compound & space group & system & theory & result \\
\hline
HfGe2N4 & R3m & neutral Ge antisite on the Hf site (6-fold site), 28-atom cell & HSE06@PBE & computed largest energy gap near the Fermi level 2.147 eV; computed E_LUMO − E_HOMO 2.147 eV \\
NaLiS2 & P3m1 & - & hybrid DFT (HSE06) & computed largest energy gap near the Fermi level 2.146 eV; computed E_LUMO − E_HOMO 2.146 eV \\
Al5GaN6 & P31m & substitutional Cd on the Al site (site 2 of 2), 6.67% Cd & hybrid DFT (HSE06) & computed largest energy gap near the Fermi level 3.769 eV; computed E_LUMO − E_HOMO 0.000 eV; largest local magnetic moment (spin contribution) 0.178 Bohr magnetons \\
ZrHf3O8 & Pmmm & - & PBEsol0 & computed largest energy gap near the Fermi level 6.006 eV; computed E_LUMO − E_HOMO 6.006 eV \\